Task: estimate the LDA result for B3N2As in R32, no. 155 (remark: doubtful: it includes the strain energy of another functional's geometry).
Answer: formation energy -0.62 eV per atom